DFT results

BaLaNi2As2 [P-3m1, #164] was studied in DFT-r2SCAN, where its formation energy per atom equals -1.02 eV atom⁻¹.
PdAg3 [Pm-3m, #221] was studied in DFT-PBEsol, where its formation energy per atom equals -0.05 eV atom⁻¹.
Within MACE-MPA-0 (machine-learned potential), ZrPS [P4/nmm] is found to have a formation energy per atom of -1.25 eV atom⁻¹.
CaCdC4N4S4 [C2] was studied in PET-OMAD-S (machine-learned potential), where its formation energy per atom equals -0.14 eV atom⁻¹.
Within DFT-HSE06, CuZnInSe3 [Cm, #8] is found to have a formation energy per atom of -0.68 eV atom⁻¹.
Within r2SCAN+D3(BJ)-ATM, AgHgPTe4 [Pc, #7] (remark: doubtful: it includes the strain energy of another functional's geometry) is found to have a formation energy per atom of -0.01 eV atom⁻¹.
Within DFT-r2SCAN, InGaSe2 [Pmn2_1, #31] (remark: doubtful: it relaxed to a cell whose proportions differ from the given one's by over 8%) is found to have a formation energy per atom of -0.60 eV atom⁻¹.
Within SevenNet-l3i5 (machine-learned potential), Cs2K2OCl2 [I4/mmm, #139] is found to have a formation energy per atom of -1.61 eV atom⁻¹.
Ba3Se2Te [P-3m1] was studied in DFT-r2SCAN, where its formation energy per atom equals -2.29 eV atom⁻¹.
Zr3S2Se4 [R3, #146] was studied in r2SCAN+D3(BJ), where its formation energy per atom equals -1.68 eV atom⁻¹.
Within MACE-MPA-0 (machine-learned potential), Na3Nb2BiO9 [P-3m1, #164] is found to have a formation energy per atom of -2.08 eV atom⁻¹.
Cs6OS2 [P-3m1, #164] was studied in DFT-PBEsol, where its formation energy per atom equals -1.03 eV atom⁻¹.